DFT results

Formula & Space group & Case & Functional & Remark & Result \\
\hline
Pt$_3$AuSb$_8$ & R-3, no. 148 & - & OFR2 & - & density of states within about 0.4 eV of the Fermi level 0.307 states/eV per atom \\
SrY$_2$Al$_9$ & R-3m, no. 166 & Zr incorporated on the Sr sublattice, substituted fraction x = 1/4 & r2SCAN meta-GGA & - & density of states within about 0.4 eV of the Fermi level 0.440 states/eV per atom \\
ZrTi$_3$CrC$_5$ & R3m, no. 160 & neutral vacancy on the C sublattice (site 1 of 5), calculated in a cell of 40 atoms & SOGGA & doubtful: the cells may differ in a second way, such as a distortion that only some of them made, so their differences needn't come from the stated change & density of states within about 0.4 eV of the Fermi level 0.358 states/eV per atom \\
Mn$_2$Zn$_5$Ga & Pbam, no. 55 & Hg incorporated on the Ga sublattice, substituted fraction x = 1/4 & HSE06 hybrid DFT & - & density of states within about 0.4 eV of the Fermi level 0.308 states/eV per atom; spin polarisation near the Fermi level -35.49 %; net spin moment of the cell 27.33 μB; largest spin moment on one atom 3.900 μB \\
CaCu$_8$As$_4$ & I4/m, no. 87 & neutral As-on-Cu antisite defect (9-fold site), calculated in a cell of 26 atoms & DFT (PBEsol) & doubtful: it relaxed to a cell whose proportions differ from the given one's by over 8% & density of states within about 0.4 eV of the Fermi level 0.288 states/eV per atom \\
RuAgO$_3$ & Pmmm, no. 47 & neutral vacancy on the O sublattice (4-fold site), calculated in a cell of 30 atoms & r2SCAN meta-GGA & - & density of states within about 0.4 eV of the Fermi level 0.490 states/eV per atom \\
Sr$_2$Au$_4$InSi$_3$ & P-4m2, no. 115 & - & r2SCAN meta-GGA & - & density of states within about 0.4 eV of the Fermi level 0.366 states/eV per atom \\
Ba$_2$Au$_4$AgZn$_3$ & C222, no. 21 & - & SOGGA & - & density of states within about 0.4 eV of the Fermi level 0.413 states/eV per atom \\
SrCo$_3$Ge$_2$ & P6/mmm, no. 191 & Ir incorporated on the Co sublattice, substituted fraction x = 1/18 & r2SCAN meta-GGA & - & density of states within about 0.4 eV of the Fermi level 0.725 states/eV per atom \\
CrB-type ScSi & - & Hf incorporated on the Sc sublattice, substituted fraction x = 1/14 & vdW-DF & - & density of states within about 0.4 eV of the Fermi level 0.534 states/eV per atom \\
ScSe$_5$ & Cmcm, no. 63 & S incorporated on the Se sublattice (3-fold site), substituted fraction x = 1/30 & r2SCAN+D3(BJ) & doubtful: the cells may differ in a second way, such as a distortion that only some of them made, so their differences needn't come from the stated change & density of states within about 0.4 eV of the Fermi level 0.439 states/eV per atom \\
D019 Ti$_3$In & P6$_3$/mmc, no. 194 & Na incorporated on the Ti sublattice, x_Na = 16.7% & r2SCAN+rVV10 & - & density of states within about 0.4 eV of the Fermi level 1.222 states/eV per atom \\